{"compound": "Pt5Ag", "space_group": "Cmmm", "method": "r²SCAN", "calculated SOC-corrected band gap [eV]": 0.00}
{"compound": "Na2Zn3(SeO3)4", "space_group": "C2/c", "method": "r²SCAN shifted to the HSE06 gap", "photon energy hν at the 1 per micron onset of direct absorption [eV]": 5.26, "calculated absorption onset relative to the band gap [eV]": 0.15, "photon energy hν at the 10 per micron onset of direct absorption [eV]": 5.32, "direct absorption coefficient at 589 nm [per μm]": 0.00, "ideal solar cell efficiency for a 0.5 μm thick absorber with direct absorption only [%]": 0.0}
{"compound": "Y3Bi2Se", "space_group": "Immm", "method": "r²SCAN+rVV10", "interband ε_2 at 3 eV": 11, "interband ε_2 at 5 eV": 9.0}
{"compound": "HfZr2NiRu2Al3", "space_group": "Amm2", "method": "r²SCAN", "magnitude of e²qQ/h at the Zr site [MHz]": 21.3, "highest Zr NQR frequency [MHz]": 5.99, "electric field gradient V_zz at Ni [×10²¹ V/m²]": 3.70, "η_Q(Ni)": 0.19, "magnitude of e²qQ/h at the Ni site [MHz]": 14.5, "highest Ni NQR frequency [MHz]": 7.30}